We ran DFT-HSE06 on a germanium vacancy (V_Ge) near the interface of SiO2 with (001)-oriented Si0.5Ge0.5 biaxially strained to match silicon (9.0 Å from interface 2 on the Si0.5Ge0.5 side, at a site with 2 Ge and 2 Si nearest neighbours) (remark: one site in one model; a nearby site is lower; a lower state of another sort isn't counted; not converged with the cell's size; this method missed its lab check) and found that its (0/-1) charge transition level above the VBM of Si0.5Ge0.5 is 0.19 eV, its E_CBM(Si0.5Ge0.5) − ε(0/-1) is 0.55 eV, its Fermi level above the amorphous SiO2 VBM at which charge states 0 and -1 have equal formation energy is 4.89 eV, its conduction band minimum of amorphous SiO2 minus the (0/-1) charge transition level is 2.58 eV, its (-1/-2) charge transition level above the VBM of Si0.5Ge0.5 is 0.41 eV and its E_CBM(Si0.5Ge0.5) − ε(-1/-2) is 0.33 eV.